Calculated properties

Ba2CuOsO6 (I4/mmm) / DFT-r2SCAN / spontaneous magnetization 0.23 T / abs((N_↑ − N_↓)/(N_↑ + N_↓)) at E_F 69 % / energy gain of the FM state over the most stable alternative spin configuration 5 meV per magnetic atom